DFT results

[PBEsol] Ni2Fe3Cr3C2 (space group P-4m2), +0.8% strain applied along the [110] axis (remark: doubtful): average strain perpendicular to the loading direction = -0.214 %
[PBEsol] zinc-blende GaN (space group F-43m), +2% biaxial strain in the (110) plane: hole effective mass (harmonic mean over directions) = 0.329 m_0, strain energy per atom = 11.07 meV/atom, mean in-plane stress (negative in compression) = 7.756 GPa [expt.: unstrained GaN (P63mc): hole mass 0.6 m_e (300 K)]